Task: estimate the LAK on r²SCAN geometries result for an O atom (bonded to 3 In and 1 Ga at 1.85 to 2.36 Å) in a-In–Ga–Zn–O with cation ratio In:Ga:Zn = 2:1:1 (pristine structure from quench run 3) (remark: such values missed their lab check; a learned potential made the glass).
Answer: quadrupole coupling C_Q of ¹⁷O -2.38 MHz

Q: What does PBEsol on rescaled r²SCAN geometries give for a free-standing 1.09 nm thick (110) film of Ir (iridium) (Fm-3m) (8 atomic planes, ordered array of 9.5 N adatoms per nm² on the upper surface)?
A: The density of states at the Fermi level (per atom of the conductor) is 1.16 states/(eV atom).